[r2SCAN+SOC] CoNi2Si6 (Immm): density of states within about 0.4 eV of the Fermi level = 0.137 states/eV per atom
[revPBE] GaBSb2 (R3m): density of states within about 0.4 eV of the Fermi level = 0.048 states/eV per atom
[PBE0@PBE] AlGa2P2As(010) slab (Cm), 3.9 Å thin film: computed band gap = 3.3 eV
[WC] NiCoCaAs2(100) slab (I-4m2), 6.0 Å thin film: work function = 3.7 eV